Computed values

AlClI₂* → AlI₂* + Cl* on Al/Ir-terminated IrAl(110) was studied in harmonic transition-state theory on optB88-vdW//rev-vdW-DF2 (remark: the same calculation in rev-vdW-DF2 missed its lab check on barriers; further bonds break past the saddle), where its log10 of the forward rate coefficient in s⁻¹ at 200 °C equals 4.1, its log10 of the forward rate coefficient in s⁻¹ at 300 °C equals 5.6, its log10 of the forward rate coefficient in s⁻¹ at 400 °C equals 6.6, its base-10 logarithm of the per-site reverse rate constant in s⁻¹ at 300 °C and unit coverages equals 12.4 and its log10 of the reaction probability per gas-surface collision at 300 °C equals 0.0.

CH₂C(C)CO* dissociation into CH₂CC* and CO* on Ru(10-15) was studied in harmonic transition-state theory on optB88-vdW//rev-vdW-DF2 (remark: the same calculation in rev-vdW-DF2 missed its lab check on barriers), where its log10 of the forward rate coefficient in s⁻¹ at 200 °C equals 13.0, its log10 of the forward rate coefficient in s⁻¹ at 300 °C equals 13.1, its log10 of the forward rate coefficient in s⁻¹ at 400 °C equals 13.1 and its base-10 logarithm of the per-site reverse rate constant in s⁻¹ at 300 °C and unit coverages equals 3.6.

Within harmonic transition-state theory on optB88-vdW//rev-vdW-DF2, the IrCl(CO)₃ + Al → Ir(CO)₃ + AlCl reaction with all species adsorbed on Ir(111) (remark: the same calculation in rev-vdW-DF2 missed its lab check on barriers) is found to have a log10 k_fwd (s⁻¹ per site, unit coverages) at 200 °C of 11.8, a log10 k_fwd (s⁻¹ per site, unit coverages) at 300 °C of 11.9, a log10 k_fwd (s⁻¹ per site, unit coverages) at 400 °C of 12.0 and a base-10 logarithm of the per-site reverse rate constant in s⁻¹ at 300 °C and unit coverages of -0.1.

the reaction SiHOC(CH3)(CHC(CH3)(O))* → acac* + SiH* on Ru/Si-terminated CsCl-type RuSi(110) (acac: acetylacetonate) was studied in harmonic transition-state theory on RPBE//rev-vdW-DF2 (remark: close to its periodic image, so may depend on the cell's size), where its log10 of the forward rate coefficient in s⁻¹ at 200 °C equals 1.9, its log10 of the forward rate coefficient in s⁻¹ at 300 °C equals 3.8, its log10 of the forward rate coefficient in s⁻¹ at 400 °C equals 5.2 and its base-10 logarithm of the per-site reverse rate constant in s⁻¹ at 300 °C and unit coverages equals 6.2.

Within harmonic transition-state theory on r²SCAN+rVV10//rev-vdW-DF2, the reaction TaI* + H* → Ta* + HI* on N-terminated ε-TaN(10-11) (remark: the same calculation in rev-vdW-DF2 missed its lab check on barriers; no saddle, and the path may rise further) is found to have a log10 k_fwd (s⁻¹ per site, unit coverages) at 200 °C of -25.2, a log10 k_fwd (s⁻¹ per site, unit coverages) at 300 °C of -18.3, a log10 k_fwd (s⁻¹ per site, unit coverages) at 400 °C of -13.4 and a base-10 logarithm of the per-site reverse rate constant in s⁻¹ at 300 °C and unit coverages of 7.4.

Within harmonic transition-state theory on rev-vdW-DF2, the H-elimination step cyclo[CH(SiH)CHCHCHCH]* → cyclo[CH(Si)CHCHCHCH]* + H* on a NiSi(111) slab with Ni/Si termination (remark: this method missed its lab check on barriers; the saddle is mainly another motion than the bond's breaking) is found to have a log10 of the forward rate coefficient in s⁻¹ at 200 °C of 7.8, a log10 of the forward rate coefficient in s⁻¹ at 300 °C of 8.9, a log10 of the forward rate coefficient in s⁻¹ at 400 °C of 9.7 and a base-10 logarithm of the per-site reverse rate constant in s⁻¹ at 300 °C and unit coverages of 2.8.

adsorbed BCl + adsorbed H → adsorbed HCl + adsorbed B over Mo(321) was studied in harmonic transition-state theory on optB88-vdW//rev-vdW-DF2 (remark: the same calculation in rev-vdW-DF2 missed its lab check on barriers; only an estimate, as no saddle converged), where its log10 k_fwd (s⁻¹ per site, unit coverages) at 200 °C equals -17.1, its log10 k_fwd (s⁻¹ per site, unit coverages) at 300 °C equals -11.7, its log10 k_fwd (s⁻¹ per site, unit coverages) at 400 °C equals -8.0 and its base-10 logarithm of the per-site reverse rate constant in s⁻¹ at 300 °C and unit coverages equals 5.3.

Within harmonic transition-state theory on optB88-vdW//rev-vdW-DF2, the bond scission of adsorbed CH₃F that gives CH₃* and F* on tungsten (110) (remark: the same calculation in rev-vdW-DF2 missed its lab check on barriers) is found to have a log10 of the forward rate coefficient in s⁻¹ at 200 °C of 6.3, a log10 of the forward rate coefficient in s⁻¹ at 300 °C of 7.5, a log10 of the forward rate coefficient in s⁻¹ at 400 °C of 8.4, a base-10 logarithm of the per-site reverse rate constant in s⁻¹ at 300 °C and unit coverages of -10.7 and a log10 of the reaction probability per gas-surface collision at 300 °C of -4.4.

Within harmonic transition-state theory on RPBE//rev-vdW-DF2, bond scission in SiH₃N(CH₃)₂* giving N(CH₃)₂* and SiH₃* on C49-TiSi₂(021) terminated by Si atoms (lattice constants a < c < b) (remark: the surface itself rearranges; the barrier may be too low, as DFT didn't follow the whole path) is found to have a log10 of the forward rate coefficient in s⁻¹ at 200 °C of 7.6, a log10 of the forward rate coefficient in s⁻¹ at 300 °C of 8.6, a log10 of the forward rate coefficient in s⁻¹ at 400 °C of 9.4, a base-10 logarithm of the per-site reverse rate constant in s⁻¹ at 300 °C and unit coverages of 2.5 and a log10 of the reaction probability per gas-surface collision at 300 °C of -10.7.

Within harmonic transition-state theory on rev-vdW-DF2, cyclo[CH(CH₃)CH₂CH₂CH₂CH₂]* + * → cyclo[C(CH₃)CH₂CH₂CH₂CH₂]* + H* over Pt(111) (remark: this method missed its lab check on barriers) is found to have a log10 of the forward rate coefficient in s⁻¹ at 200 °C of 5.0, a log10 of the forward rate coefficient in s⁻¹ at 300 °C of 6.3, a log10 of the forward rate coefficient in s⁻¹ at 400 °C of 7.2, a base-10 logarithm of the per-site reverse rate constant in s⁻¹ at 300 °C and unit coverages of 5.8 and a log10 of the reaction probability per gas-surface collision at 300 °C of -3.5.

the reaction Ti(N(CH3)2)2(NH2)Cl2* → Ti(N(CH3)2)2Cl2* + NH2* on N/Ti-terminated TiN(100) was studied in harmonic transition-state theory on r²SCAN+rVV10//rev-vdW-DF2 (remark: the same calculation in rev-vdW-DF2 missed its lab check on barriers), where its log10 of the forward rate coefficient in s⁻¹ at 200 °C equals 0.0, its log10 of the forward rate coefficient in s⁻¹ at 300 °C equals 2.3, its log10 of the forward rate coefficient in s⁻¹ at 400 °C equals 3.9 and its base-10 logarithm of the per-site reverse rate constant in s⁻¹ at 300 °C and unit coverages equals 5.0.

Within harmonic transition-state theory on rev-vdW-DF2, the surface step Si₃H₈* + Br* ⟶ SiH₃SiH₂SiH₂* + HBr* on Mo₃Si(110) terminated by Si (remark: this method missed its lab check on barriers) is found to have a log10 k_fwd (s⁻¹ per site, unit coverages) at 200 °C of 2.0, a log10 k_fwd (s⁻¹ per site, unit coverages) at 300 °C of 3.7 and a log10 k_fwd (s⁻¹ per site, unit coverages) at 400 °C of 5.0.

the reaction Al(N(CH3)2)2* + TiF4* → Al(N(CH3)2)2F* + TiF3* on Al-terminated Al3Ti(110) was studied in harmonic transition-state theory on rev-vdW-DF2 (remark: this method missed its lab check on barriers), where its log10 k_fwd (s⁻¹ per site, unit coverages) at 200 °C equals 7.0, its log10 k_fwd (s⁻¹ per site, unit coverages) at 300 °C equals 8.0, its log10 k_fwd (s⁻¹ per site, unit coverages) at 400 °C equals 8.7 and its base-10 logarithm of the per-site reverse rate constant in s⁻¹ at 300 °C and unit coverages equals 11.5.

Within harmonic transition-state theory on RPBE//rev-vdW-DF2, the reaction Co(Cp)* → Co(cyclo[CCHCHCHCH])* + H* on Co/Si-terminated CoSi(100) precovered with 13.7 Si per nm² (1.17 nm² cell) (remark: the surface itself rearranges; the layer rearranges into a higher form than its reference, and a lower one may exist) is found to have a log10 of the forward rate coefficient in s⁻¹ at 200 °C of -7.5, a log10 of the forward rate coefficient in s⁻¹ at 300 °C of -4.1 and a log10 of the forward rate coefficient in s⁻¹ at 400 °C of -1.6.

the reaction Ni(CO)2* → Ni(CO)* + CO* on Ni(111) was studied in harmonic transition-state theory on RPBE//rev-vdW-DF2, where its log10 of the forward rate coefficient in s⁻¹ at 200 °C equals 10.4, its log10 of the forward rate coefficient in s⁻¹ at 300 °C equals 10.8, its log10 of the forward rate coefficient in s⁻¹ at 400 °C equals 11.0 and its base-10 logarithm of the per-site reverse rate constant in s⁻¹ at 300 °C and unit coverages equals 10.9.

the decomposition of CHCHCHCCCH* to CHCHCHCC* + CH* on the Si-terminated (10-11) facet of hexagonal-phase MoSi₂ was studied in harmonic transition-state theory on rev-vdW-DF2 (remark: this method missed its lab check on barriers), where its log10 of the forward rate coefficient in s⁻¹ at 200 °C equals -2.5, its log10 of the forward rate coefficient in s⁻¹ at 300 °C equals 0.2, its log10 of the forward rate coefficient in s⁻¹ at 400 °C equals 2.2 and its base-10 logarithm of the per-site reverse rate constant in s⁻¹ at 300 °C and unit coverages equals -1.7.

Within harmonic transition-state theory on r²SCAN+rVV10//rev-vdW-DF2, the reaction Al(C2H5)3Cl* + TiCpCl2* → Ti(C2H5)CpCl2* + Al(C2H5)2Cl* on Al-terminated γ-TiAl(110) (remark: the same calculation in rev-vdW-DF2 missed its lab check on barriers; the energy of spin polarization is rev-vdW-DF2's; a lower path, on which other bonds change too, may exist; only an estimate, as no saddle converged; the slab's lower magnetic state isn't used; further bonds break past the saddle) is found to have a log10 k_fwd (s⁻¹ per site, unit coverages) at 200 °C of -4.5, a log10 k_fwd (s⁻¹ per site, unit coverages) at 300 °C of -1.6 and a log10 k_fwd (s⁻¹ per site, unit coverages) at 400 °C of 0.5.

cyclo[CH₂CH₂CH₂CH₂CH₂CH₂CH₂CH]* + * → cyclo[CH₂CH₂CH₂CH₂CH₂CH₂CHCH]* + H* over Rh(111) was studied in harmonic transition-state theory on rev-vdW-DF2 (remark: this method missed its lab check on barriers), where its log10 of the forward rate coefficient in s⁻¹ at 200 °C equals 10.0, its log10 of the forward rate coefficient in s⁻¹ at 300 °C equals 10.6, its log10 of the forward rate coefficient in s⁻¹ at 400 °C equals 11.0 and its base-10 logarithm of the per-site reverse rate constant in s⁻¹ at 300 °C and unit coverages equals 4.8.

the bond scission of adsorbed CF₂O that gives CF₂* and O* on copper (111) was studied in harmonic transition-state theory on r²SCAN+rVV10//rev-vdW-DF2 (remark: the same calculation in rev-vdW-DF2 missed its lab check on barriers), where its log10 of the forward rate coefficient in s⁻¹ at 200 °C equals -1.8, its log10 of the forward rate coefficient in s⁻¹ at 300 °C equals 0.4, its log10 of the forward rate coefficient in s⁻¹ at 400 °C equals 1.9, its base-10 logarithm of the per-site reverse rate constant in s⁻¹ at 300 °C and unit coverages equals 10.3 and its log10 of the reaction probability per gas-surface collision at 300 °C equals -12.5.

Within harmonic transition-state theory on RPBE//rev-vdW-DF2, dissociation of adsorbed CH₂CH into adsorbed CH₂C and an adsorbed H atom on Ni-terminated δ-Ni₂Si(100) (axes b < a < c) is found to have a log10 of the forward rate coefficient in s⁻¹ at 200 °C of 4.2, a log10 of the forward rate coefficient in s⁻¹ at 300 °C of 5.9, a log10 of the forward rate coefficient in s⁻¹ at 400 °C of 7.0 and a base-10 logarithm of the per-site reverse rate constant in s⁻¹ at 300 °C and unit coverages of 7.8.

Within harmonic transition-state theory on rev-vdW-DF2, the reaction Mo(N(CH3)2)4(NH)* → Mo(HN(CH3)2)(N(CH3)2)3N* on Mo/N-terminated β-Mo2N(001) (remark: this method missed its lab check on barriers) is found to have a log10 of the forward rate coefficient in s⁻¹ at 200 °C of -2.2, a log10 of the forward rate coefficient in s⁻¹ at 300 °C of 0.4, a log10 of the forward rate coefficient in s⁻¹ at 400 °C of 2.2 and a 300 °C reverse rate constant, log10(k/s⁻¹) of 6.0.

breakdown of CCC already adsorbed on Al/Rh-terminated RhAl(110) into C2* and adsorbed C was studied in harmonic transition-state theory on rev-vdW-DF2 (remark: this method missed its lab check on barriers), where its log10 of the forward rate coefficient in s⁻¹ at 200 °C equals -1.7, its log10 of the forward rate coefficient in s⁻¹ at 300 °C equals 1.0, its log10 of the forward rate coefficient in s⁻¹ at 400 °C equals 2.8 and its base-10 logarithm of the per-site reverse rate constant in s⁻¹ at 300 °C and unit coverages equals 1.5.

Within harmonic transition-state theory on r²SCAN+rVV10//rev-vdW-DF2, CH₃C(CH₂)CH₃* → CH₃C(CH₂)CH₂* + H* on Al/Sc-terminated Al₃Sc(111) (remark: the same calculation in rev-vdW-DF2 missed its lab check on barriers) is found to have a log10 of the forward rate coefficient in s⁻¹ at 200 °C of 7.8, a log10 of the forward rate coefficient in s⁻¹ at 300 °C of 8.4, a log10 of the forward rate coefficient in s⁻¹ at 400 °C of 8.9, a base-10 logarithm of the per-site reverse rate constant in s⁻¹ at 300 °C and unit coverages of 6.5 and a log10 of the reaction probability per gas-surface collision at 300 °C of -2.0.

CH₃OH* → CH₃O* + H* on Al/Ni-terminated NiAl(110) was studied in harmonic transition-state theory on r²SCAN+rVV10//rev-vdW-DF2 (remark: the same calculation in rev-vdW-DF2 missed its lab check on barriers), where its log10 of the forward rate coefficient in s⁻¹ at 200 °C equals 8.2, its log10 of the forward rate coefficient in s⁻¹ at 300 °C equals 8.9, its log10 of the forward rate coefficient in s⁻¹ at 400 °C equals 9.4, its base-10 logarithm of the per-site reverse rate constant in s⁻¹ at 300 °C and unit coverages equals 2.5 and its log10 of the reaction probability per gas-surface collision at 300 °C equals -0.5.